Calculated properties

[rev-vdW-DF2//r2SCAN+rVV10] HI on an amorphous SiO2 film surface with [OH] = 4.1 nm⁻², molecular adsorption, coverage 0.69 nm⁻² (remark: the same calculation in r2SCAN+rVV10 missed its lab check; one small patch, and a learned potential made the glass; the surface is metastable, as it has a lower form): energy of adsorption, negative when adsorption is favorable = -0.41 eV
[r2SCAN+rVV10] O2/fluorinated w-ZnO(10-10) (11.9 F nm⁻²), molecular adsorption, coverage 0.75 nm⁻² (remark: not checked against measurements; the surface is metastable, as it has a lower form): energy of adsorption, negative when adsorption is favorable = -0.19 eV